Computed values

| Crystal | Case | Functional | Remark | C_Q(¹⁷O) [MHz] |
|---|---|---|---|---|
| non-crystalline InGaZnO4 | O atom (bonded to 3 In at 2.04 to 2.10 Å), sample 4, generated by quenching, no defect introduced | HSE06 on r²SCAN geometries | such values missed their lab check; a learned potential made the glass | 5.36 |